The (10-13) surface of HfW4C5 (P63/mmc) was studied in r2SCAN, where its surface energy equals 3.38 J/m².